Calculated properties

Compound	Case	Functional	Remark	Atoms-in-molecules (AIM) charge on the Sn undergoing attack [e]	Partial charge (Bader) on the leaving O [e]	Bader charge on the F atom of the molecule [e]	Bader charge of the transferred hydrogen [e]
amorphous phase of SnO2	reaction Sn-O + HF → Sn-F + H-O of one molecule with one Sn-O bond, at one 2.05 Å bond picked for a low transition state, with the attacked Sn bonded to 5 O, and the leaving O to 3 Sn at angles of 106° and 126° to the bond, in the product	r2SCAN+rVV10	a learned potential made the glass; other bonds change too; the molecule falls apart with no barrier; the attacked bond doesn't fully break	2.54	-1.30	-0.79	0.68